Simulation summary

orthorhombic AgPd3Ta6 (space group Amm2, No. 38) / EAM (force field) / frequency of the lowest Γ-point optical mode (negative values denote imaginary frequencies) 55.17 cm⁻¹
AgInSiSe4 (space group I-4) / DFT (r2SCAN) / frequency of the lowest Γ-point optical mode (negative values denote imaginary frequencies) 45.38 cm⁻¹ / isotropic average of the lattice thermal conductivity tensor at 300 K 1.988 W/m·K / lattice thermal conductivity perpendicular to the c axis at 300 K 2.022 W/m·K / lattice thermal conductivity in the c direction at 300 K 1.922 W/m·K / directionally averaged lattice thermal conductivity at 300 K without isotope scattering 2.006 W/m·K
Ga3AlPAs3 (space group R3m) / MACE-MPA-0 (machine-learned potential) / frequency of the lowest Γ-point optical mode (negative values denote imaginary frequencies) 51.36 cm⁻¹
tetragonal PPd2SnSr (space group I4mm, No. 107) / hybrid DFT (HSE06) / frequency of the lowest Γ-point optical mode (negative values denote imaginary frequencies) 14.34 cm⁻¹
rhombohedral BiTeY2 (space group R-3m, No. 166) / DFT (PBEsol) / frequency of the lowest Γ-point optical mode (negative values denote imaginary frequencies) 105.7 cm⁻¹
RhNiCuSi (space group F-43m) / hybrid DFT (HSE06) / frequency of the lowest Γ-point optical mode (negative values denote imaginary frequencies) 187.5 cm⁻¹
L10 AuCu, -2% uniaxial strain parallel to [100] / EAM (force field) / frequency of the lowest Γ-point optical mode (negative values denote imaginary frequencies) 141.8 cm⁻¹
Al2PSb (space group R3m) / MACE-MPA-0+D3(BJ) (machine-learned potential) / frequency of the lowest Γ-point optical mode (negative values denote imaginary frequencies) 47.86 cm⁻¹
monoclinic I6LuSb (space group C2, No. 5), (001) plane strained biaxially by +2%, remaining dimensions unchanged / HSE06+D3(BJ) / frequency of the lowest Γ-point optical mode (negative values denote imaginary frequencies) 35.62 cm⁻¹
NbPt2 (space group Immm) / rev-vdW-DF2 / frequency of the lowest Γ-point optical mode (negative values denote imaginary frequencies) 106.4 cm⁻¹
orthorhombic ordered Cd0.5Mg0.5S0.25Te0.5Se0.25 (space group Amm2, No. 38) / PET-OMat-S (machine-learned potential) / frequency of the lowest Γ-point optical mode (negative values denote imaginary frequencies) 31.54 cm⁻¹
CaAuZn2Ge (space group I4mm) / DFT (PBEsol) / frequency of the lowest Γ-point optical mode (negative values denote imaginary frequencies) 64.76 cm⁻¹
cubic CMgY3 (space group Pm-3m, No. 221), +3% uniaxial strain parallel to [110] / hybrid DFT (HSE06) / frequency of the lowest Γ-point optical mode (negative values denote imaginary frequencies) 73.43 cm⁻¹
rhombohedral AlIn5N6 (space group R3, No. 146) / SevenNet-0 (machine-learned potential) / frequency of the lowest Γ-point optical mode (negative values denote imaginary frequencies) 87.12 cm⁻¹
trigonal AgAuIn2Pd (space group P3m1, No. 156), with the lattice vectors of NiAuAgIn2 / DFT (PBEsol) / frequency of the lowest Γ-point optical mode (negative values denote imaginary frequencies) 70.44 cm⁻¹
trigonal Se2Te2VW (space group P3m1, No. 156) / rVV10 / frequency of the lowest Γ-point optical mode (negative values denote imaginary frequencies) 20.44 cm⁻¹
rhombohedral Al5As2Ga2Sb5 (space group R3m, No. 160) / PET-OMat-S (machine-learned potential) / frequency of the lowest Γ-point optical mode (negative values denote imaginary frequencies) 29.13 cm⁻¹
ScHf3Zr2 (space group P-62m) / MACE-MPA-0 (machine-learned potential) / frequency of the lowest Γ-point optical mode (negative values denote imaginary frequencies) 78.61 cm⁻¹
tetragonal AlCu2ScSe4 (space group I-42m, No. 121) / DFT (PBEsol) / frequency of the lowest Γ-point optical mode (negative values denote imaginary frequencies) 45.83 cm⁻¹
rhombohedral ordered In0.2Ga0.8As0.4Sb0.6 (space group R3m, No. 160), +0.75% uniaxial strain parallel to [0001] / DFT (r2SCAN) / frequency of the lowest Γ-point optical mode (negative values denote imaginary frequencies) 34.47 cm⁻¹
tetragonal GeHfSe4 (space group I4_1/a, No. 88), +1.2% uniaxial strain parallel to [100] / SevenNet-0 (machine-learned potential) / frequency of the lowest Γ-point optical mode (negative values denote imaginary frequencies) 57.30 cm⁻¹
rhombohedral NRbS3 (space group R3m, No. 160) / DFT (PBEsol) / frequency of the lowest Γ-point optical mode (negative values denote imaginary frequencies) 59.33 cm⁻¹
tetragonal MgSSeSn (space group P-4m2, No. 115) / PET-OMAD-S (machine-learned potential) / frequency of the lowest Γ-point optical mode (negative values denote imaginary frequencies) -64.92 cm⁻¹
monoclinic Ge4TaV (space group C2/m, No. 12), at a pressure of 10 GPa / DFT (PBEsol) / frequency of the lowest Γ-point optical mode (negative values denote imaginary frequencies) 147.7 cm⁻¹